Calculated properties

Task: estimate the HSE06 result for Fr₂NbBr₅Cl [No. 107].
Answer: calculated Eg 1.51 eV

Task: estimate the HSE06 result for BaSrZnSe₃ [No. 62].
Answer: calculated Eg 2.78 eV

Q: What does HSE06 give for Y(OH)2I [P21/m]?
A: The calculated Eg is 3.61 eV.

Q: What does r2SCAN+rVV10 give for Zr(NH₃)F₄ [No. 2]?
A: The calculated Eg is 5.48 eV.

Q: What does HSE06 give for C₁₇H₁₇N₃O₂ [No. 7]?
A: The calculated Eg is 3.11 eV.

Task: estimate the r2SCAN+rVV10 result for ZrTiS₄ [No. 164].
Answer: calculated Eg 0.54 eV

Task: estimate the HSE06 result for Sr₂CaSiO [No. 123].
Answer: calculated Eg 0.00 eV

Q: What does HSE06 give for C7H8BrNO2 [P21/c]?
A: The calculated Eg is 3.89 eV.